Compound	Space group	Method	Result
Ba₁₀Sb₄O₃	I4/mmm	r²SCAN+rVV10	formation energy -1.81 eV/atom
BaMnS₃	Pnma	r²SCAN shifted to the HSE06 gap	refractive index at long wavelengths 3.05; electronic permittivity 9.32; refractive index at 589 nm 3.46; birefringence at long wavelengths 0.356; birefringence at 589 nm 0.754; onset of direct absorption at 1 per μm 1.26 eV
RhPt4Cu5	P-1	r²SCAN	formation energy -0.12 eV/atom
Ti₂RuGa₂	P4/mbm	r²SCAN	calculated band gap 0.00 eV
Tb₇PtI₁₂	R3̄	r²SCAN+rVV10	mean Bader charge (Tb) 1.66 e; mean Bader charge (Pt) -3.13 e; mean Bader charge (I) -0.71 e
YCoBC	P4/nmm	r²SCAN	interband ε2 (0.5 eV) 33; interband ε2 (0.75 eV) 25; interband ε2 (1 eV) 30; interband ε2 (1.25 eV) 27; interband ε2 (1.5 eV) 21; interband ε2 (2 eV) 14
Ba₄SbAsBr₂	P2/m	r²SCAN+rVV10	energy above hull 23 meV/atom; cohesive energy 4.05 eV/atom; density 4.71 g/cm³; formation energy with spin-orbit coupling -1.834 eV/atom
YNiCu	P6̄m2	r²SCAN	electrons per atom (filled shells, Y 4d) 2.2; band centre from the Fermi level (filled shells, Y 4d) -2.53 eV; electrons per atom (filled shells, Ni 3d) 9.0; band centre from the Fermi level (filled shells, Ni 3d) -1.67 eV; electrons per atom (filled shells, Cu 3d) 9.7; band centre from the Fermi level (filled shells, Cu 3d) -3.42 eV
Tl₄CdF₆	R3̄c	r²SCAN	electrons per atom (filled shells, F 2p) 5.7; band centre from the valence band top (filled shells, F 2p) -2.56 eV
RbAcTa₂O₇	P4/mmm	r²SCAN	electron density of states mass 1.5 m_e; effective density of conduction states at 300 K 4.5e+19 per cm³; distance to the next conduction band 0.03 eV; hole mass 2.4 m_e; hole density of states mass 5.3 m_e; effective density of valence states at 300 K 3.1e+20 per cm³
Magnéli phase Ti₆O₁₁	-	r²SCAN+U	elastic constant (C11) 311 GPa; elastic constant (C12) 135 GPa; elastic constant (C13) 150 GPa; elastic constant (C22) 345 GPa; elastic constant (C23) 122 GPa; elastic constant (C33) 333 GPa
La₂Rh₄ZnSi₃	P4̄m2	r²SCAN	quadrupole coupling size (Zn) 6.47 MHz; highest NQR line (Zn) 1.94 MHz
YIn₂Sn	I4̄m2	r²SCAN	electrons per atom (filled shells, Sn 5s) 1.4; band centre from the Fermi level (filled shells, Sn 5s) -7.13 eV; electrons per atom (filled shells, Sn 5p) 2.6; band centre from the Fermi level (filled shells, Sn 5p) -2.79 eV
Na2Zn2(C2O4)3·2H2O	P21/c	HSE	calculated band gap 5.29 eV
Ba₃Cr₂S₆	R3̄c	r²SCAN shifted to the HSE06 gap	refractive index at 589 nm (across c) 2.62; refractive index at 589 nm (along c) 2.97
Ta₂Se	C2/m	r²SCAN	bulk modulus 143 GPa